Computed values

Q: What does SevenNet-l3i5+D3(BJ) (machine-learned potential) give for monoclinic In2Al2AsPSb2 (Pm)?
A: The mixing enthalpy with respect to R3m InAlAsSb and R3m InAlPSb is -4.673 meV/atom.